r2SCAN run on ZnO (space group P6₃mc), Zn-site Al at an a+c mixed threading dislocation (TMD), b = (1/3)⟨11-23⟩, u = [0001], gliding on (11̄00), lowest-energy core of those found, linear defect density 1/(10.4 Å) finished: distance between aluminum and its closest atom in the bulk, charge +1 = 1.79 angstrom, Lowdin charge of Al, bulk defect in charge state +1 = 1.10 e
r2SCAN+rVV10 run on β-phase Si₃N₄ (0001) surface with areal densities of 6.0 NH₂/nm² and 6.0 NH/nm², band of the antisymmetric N-H stretch of weakly hydrogen-bonded NH2 bonded to Hf and Si (one mode per cell) at the reacting site before the step N-HfCl3* + N2H4 → N-HfCl2(NHNH2)* + HCl (earlier: HfCl4 binds at N-H and loses Cl as HCl), cell area 1.5 nm² finished: average length of the bonds undergoing the stretching vibration = 1.013 angstrom, bond-projected interatomic force constant in Cartesian coordinates = 41.1 eV/Å², hydrogen-bond length from H to Cl or N = 2.49 angstrom
HSE06 on r2SCAN geometries run on amorphous In-Ga-Zn-O (In:Ga:Zn = 2:3:1), O atom (neighbours Ga at 1.80 Å (which has 4 O), Ga at 1.95 Å (5 O), In at 2.14 Å (5 O); 2.65 Å from the defect) at interstitial H (charge -1; as H on metal; nearest metals In at 1.9 Å, In at 1.9 Å, In at 2.8 Å, Ga at 3.0 Å and Ga at 3.1 Å) (remark: such values missed their lab check; a learned potential made the glass; usually not the lowest form at this charge; includes a lasting rearrangement of the glass) finished: NQCC C_Q for ¹⁷O = 4.24 MHz, asymmetry parameter of the nuclear quadrupole interaction = 0.67
r2SCAN on HSE06 geometries run on cubic Y2O3 (space group Ia-3), Zr on Y's site next to a vacancy of O, charge 0, spin 1/2, on the Y site with 6 O at a mean 2.28 Å, about C1 symmetry, nucleus: Y with 5 O at 2.23 to 2.32 Å, 4.3 Å from the atom with the most spin finished: N↑ − N↓ in the atom's Voronoi cell = 0.096 electrons
LDA run on perovskite BaZrO₃ with 1 substitutional Y_Zr and 1 interstitial H in 8 formula units, stress-free P1 cell, most stable ordering found, pseudocubic frame with a ≤ b ≤ c (remark: the same calculation in r2SCAN+rVV10 missed its lab check; the cell is polar, so this may be a frozen ferroelectric's response) finished: soft-mode frequency ωs in the a direction = 108 1/cm, polar soft-mode frequency ωSM along b = 191 1/cm, wavenumber of the soft transverse optical phonon polarised along c = 135 1/cm, fraction of the a-axis ionic permittivity due to the soft mode = 0.14, soft-mode dielectric strength normalised to the sum over all polar phonons (E ∥ b) = 0.19, soft-mode fraction of the ionic dielectric constant along c = 0.16
ωB97M-V//ωB97X-D3(BJ) run on gas-phase dissociation SbCl3(NHMe2)⁺ (in loosely held pieces) → SbCl2(NHMe2) + Cl⁺ (remark: not checked against measurements) finished: fragmentation energy at 0 K = 8.37 eV
harmonic transition-state theory on RPBE//rev-vdW-DF2 run on reaction Ir(EtCp)(cod)* → Ir(EtCp)* + cod* on Ir(111) precovered with 0.6 (EtCp) per nm², 1.61 nm² cell, cod: 1,5-cyclooctadiene (remark: a lower path, on which other bonds change too, may exist; DFT didn't follow the whole path; may be too fast, as any rise to the separated fragments isn't counted; the reactant is unbound in this method, so this means little) finished: lg(k_fwd/s⁻¹) at 200 °C = -4.5, lg(k_fwd/s⁻¹) at 300 °C = -1.3, lg(k_fwd/s⁻¹) at 400 °C = 0.9
r2SCAN with half a core hole run on amorphous GaZnO_x (Ga/Zn = 2/1), O atom (neighbours Ga at 1.83 Å (which has 4 O), Ga at 1.86 Å (4 O), Zn at 1.89 Å (4 O)), no defects, quench #5, broadening = 1 eV, energy calibrated to expt. ZnO peak (remark: such values missed their lab check; a learned potential made the glass) finished: oxygen K-edge photoabsorption onset (defined by σ reaching 0.25 Mb) = 533.44 eV, E_centroid (O K-edge XAS, 528–548 eV) = 539.25 eV, O K-edge XAS peak position (1st of 2 peaks) = 537.3 eV, E_peak (O K-edge XAS, 2nd of 2 peaks) = 543.4 eV
RPBE + defect scattering theory run on Cu3Al (space group Pmmn), interstitial C next to a vacancy of Al, with the a axis shorter than b (remark: not checked against measurements; only metastable, as the same atoms are lower as a pair; another form has nearly the same energy) finished: direction-averaged residual resistivity per atomic percent in the dilute limit = 11.3 μΩ cm per at.%
BEEF-vdW on rev-vdW-DF2 geometries run on bare Ni(111), ordered monolayer of the amine C4H11N (R-NH2 → RNH2*, R = butyl), 3.85 molecules per nm², 1 per cell (remark: this kind of calculation missed its lab check; such changes were mostly too negative) finished: work function change upon coating = -2.65 eV
PBEsol on r2SCAN geometries run on interstitial Ge in amorphous SiBCN containing 8% H, total cell charge 0, mean over cells of the lowest-energy site (remark: not checked against measurements; the glass is a bond-switching model; the guest binds to a flaw of the glass in some cells; the glass settled further in some cells; this method may prefer other sites) finished: E_sol vs. bulk Ge = -0.16 eV, formation energy with μ_Ge set to the energy of an isolated Ge atom = -4.31 eV
rev-vdW-DF2 run on bare RuAl(110), ordered monolayer of the sulfonic acid C10H5F17O3S (R-SO3H → RSO3* + ½ H2, R = 1H,1H,2H,2H-perfluorodecyl) (remark: this kind of calculation missed its lab check; r2SCAN+rVV10's magnetism here may be an artefact) finished: energetically most favorable coverage on a per-molecule basis (out of 2.28, 2.66 and 3.19) = 3.19 molecules/nm²
RPBE//rev-vdW-DF2 run on the reaction Al(C2H5)2I* → Al(C2H5)2* + I* on Al/Cu-terminated θ-CuAl2(101) (remark: no saddle was found on the path; the top lies below the separated reactants or products) finished: highest energy on the proposed pathway, relative to the vapour-phase reactant = -0.56 eV
RPBE on r2SCAN geometries run on TaSi₂ (space group P6₂22), vacancy-mediated migration of Nb, on the Ta sublattice, in a pair with one Ta vacancy (remark: the same calculation in r2SCAN missed its lab check; an upper bound) finished: Ea for diffusion at constant cv = 5.28 eV
PBEsol on r2SCAN geometries run on W (space group Pm3̄n), vacancy-mediated migration of Bi, on the W sublattice, in a pair with one W vacancy (remark: not checked against measurements) finished: Em along [010] = 3.89 eV, upper bound on the barrier to 3D long-range migration, Em = 3.94 eV, highest transition-state energy among the impurity hops, referenced to the ground-state impurity–vacancy complex = 2.78 eV, impurity–vacancy binding energy (positive if attractive) = 1.82 eV
HSE06 ΔSCF on r2SCAN+rVV10 geometries run on amorphous HfO2 with 6.7 OH per nm², N atom (bonded to 2 C and Al; accepting an H bond from O) of intact adsorbed Al(NMe2)3, coverage 0.84 per nm² (remark: its lab check passed, but had no case like this; one small patch, and a learned potential made the glass; at best metastable, as a reacted form is lower) finished: EB(N 1s) (adsorbate-free surface E_vac = 0, calibrated to one experimental line) = 402.92 eV
r2SCAN with HSE06 band edges run on Dy₂O₃ (space group Ia3̄), Be at the Dy position, lattice site of multiplicity 8 and Wyckoff letter a, bonded to 6 O, bond lengths averaging 2.28 Å (remark: the host's gap may be too narrow; the carriers probably lie mostly on the host's atoms; this method missed its lab check; 4f levels left out) finished: (3+/2+) charge transition level above the VBM = 0.73 eV, (3+/2+) charge transition level below the CBM = 4.72 eV
r2SCAN on r2SCAN+rVV10 geometries run on amorphous La2Si2O7, reaction La-O + HBr → La-Br + H-O of one molecule with one La-O bond, at one 2.41 Å bond picked for a low transition state, with the attacked La bonded to 7 O, and the leaving O to 1 Si and 2 La at angles of 97° and 121° to the bond (remark: the same calculation in r2SCAN+rVV10 missed its lab check on reaction energies; a learned potential made the glass; other bonds change too; the search is unsure in glasses with a metal; the molecule falls apart with no barrier; the attacked bond doesn't fully break) finished: reaction energy ΔE referenced to the isolated molecule and the bare glass, negative if favorable = -1.01 eV
ωB97M-V//ωB97X-D3(BJ) run on the product complex of the gas-phase protolysis Ru(MeCp)2 + HCl → Ru(MeCp)Cl + MeCpH, singlet; MeCpH: 1-methylcyclopentadiene (remark: not checked against measurements) finished: 298 K enthalpy referenced to the isolated reactants = 46.6 kJ/mol
r2SCAN run on amorphous Ga₂O₃, O atom (bonded to 3 Ga; 3.41 Å from the defect) at interstitial H (charge +1; as a hydroxyl; nearest metals Ga at 2.4 Å, Ga at 2.5 Å, Ga at 2.5 Å, Ga at 2.6 Å and Ga at 3.0 Å) (remark: such values missed their lab check; a learned potential made the glass) finished: NQCC C_Q for ¹⁷O = 5.35 MHz, asymmetry parameter of the nuclear quadrupole interaction = 0.37
LAK on r2SCAN geometries run on amorphous GaZnO_x (Ga/Zn = 1/5), Zn atom (bonded to 5 O; to 4 O without the defect; 2.48 Å from the defect) at interstitial H (charge +1; as a hydroxyl; nearest metals Zn at 2.5 Å, Zn at 2.6 Å, Zn at 2.6 Å, Zn at 2.7 Å and Zn at 2.7 Å) (remark: such values missed their lab check; a learned potential made the glass; includes a lasting rearrangement of the glass; the sign means little, as η is near 1) finished: C_Q(⁶⁷Zn) = -7.0 MHz
HSE06 at r2SCAN's lattice run on baddeleyite (ZrO₂), Si at the Zr position paired with Sr at the Zr position, charge -2, C1 symmetry, local vibrational mode: the 3rd highest of 3, mainly a stretch of O-Si (remark: its lab check passed, but had no case like this; the structure may be metastable in r2SCAN) finished: harmonic frequency ω = 877 1/cm
r2SCAN run on TiBaO₃ (space group P4mm), cleavage along the (001) plane, tetragonal perovskite-type, cleavage between planes 1.97 Å apart giving one O-terminated and one Ba-terminated face (remark: not checked against measurements; in r2SCAN the structure is unstable, or nearly so, even before it's strained) finished: maximum traction under rigid separation = 13.3 GPa, critical opening δc at peak cohesive stress = 0.6 angstrom
r2SCAN run on zinc-blende InP (space group F-43m), N on P's site next to interstitial H, charge +1, C3v symmetry, local vibrational mode: the 4th highest of 4 (remark: may lie within the host's longitudinal optical band) finished: harmonic frequency ω = 358 1/cm, harmonic LVM frequency ω after D-for-H substitution at the defect = 352 1/cm, harmonic vibrational frequency with the defect's ¹⁴N replaced by ¹⁵N = 352 1/cm
r2SCAN on r2SCAN+rVV10 geometries run on 2H-WS2 (P63/mmc) with Mn on 4.17% of the W sites (7.7×10²⁰ cm⁻³), bulk layered crystal, periodic array of neutral dopants, at the undoped r2SCAN+rVV10 lattice, site symmetry mm2, no spin-orbit coupling (remark: not checked against measurements; another form is close in energy, and other methods may prefer it) finished: magnetic moment per impurity atom = 1 μB, Mn magnetic moment = 1.83 μB, magnetic moment on the nearest neighbors of Mn = -0.25 μB
RPBE ΔSCF on r2SCAN+rVV10 geometries run on pristine Ru(0001), C atom (bonded to H, 2 C and Hf; C-C 1.43 to 1.46 Å, C-Hf 2.38 Å) of intact adsorbed Hf(MeCp)2Me(OMe), 0.63 nm⁻² coverage (remark: not checked against measurements; partly dissociated, with a bond stretched by over 18%; at best metastable, as a reacted form is lower) finished: core-level C 1s binding-energy shift (relative to C bonded to H, 2 C and Hf in gaseous Hf(MeCp)2Me(OMe), a mean over 4 such atoms, after adding the adsorbate-free surface's work function) = -0.94 eV
binary-encounter-Bethe (BEB) theory on G0W0 levels//ωB97X-D3(BJ) run on gaseous AlCl2(dmp), name: dichloro(3-dimethylaminopropyl)aluminium (remark: this method missed its lab check) finished: total electron-impact ionization cross section at the peak = 26.1 Å²
r2SCAN run on amorphous InZnO_x (In/Zn = 5/1), O atom (bonded to 4 In; 3.37 Å from the defect) at interstitial H (charge -1; as a hydroxyl; nearest metals Zn at 2.2 Å, In at 2.3 Å, In at 2.6 Å, In at 2.8 Å and In at 3.4 Å) (remark: not checked against measurements; a learned potential made the glass; it may ionize in a larger cell; metals trap two of the electrons, and in HSE06 such forms are almost never as stable as charge +1; without the cell's charged background, about 0.2 eV higher per unit of positive charge; with the core hole its sign may differ) finished: initial-state O 1s core-level binding energy shift relative to the O average in the defect-free film = -0.13 eV, ΔEB(O 1s, initial state) with respect to the same site in the defect-free cell = -0.07 eV
r2SCAN on r2SCAN+rVV10 geometries run on Si(111), with one F on each top Si atom, Zr atom (in Cl3Zr; bonded to 3 Cl, and to 2 F of the surface) of reacted ZrCl4 (split into Cl3FZr (with F from the slab, on F) and Cl (on Si)), coverage 0.87 per nm² (remark: an idealized termination; other products may be lower) finished: Bader charge on Zr in the ground state = 2.44 e
HSE06-D3//r2SCAN+rVV10 run on CoCp2 adsorbed on bare GaN(10-10), coverage 1.01 × 10¹⁴ cm⁻², molecular state (remark: not checked against measurements; partly dissociated, with a bond stretched by over 18%) finished: E_ads (negative for stable adsorption) = -1.78 eV
a collision-limit estimate on CCSD(T)//PBE0-D3(BJ) run on gas-phase reaction LaCp2(SMe) → LaCp2 + SMe (remark: not checked against measurements; a large T1 diagnostic) finished: maximum possible log10 k∞ at 200 °C, k∞ in s⁻¹ = -22.0, maximum possible log10 k∞ at 300 °C, k∞ in s⁻¹ = -14.8, maximum possible log10 k∞ at 400 °C, k∞ in s⁻¹ = -9.8
HSE06 run on Al7BN8 (space group Cm), Mn on B's site, an ordered alloy finished: distance between Mn and its nearest neighbor N in the -1 charge state = 2.08 angstrom, Δr(Mn) from the lattice site, q = -1 = 0.09 angstrom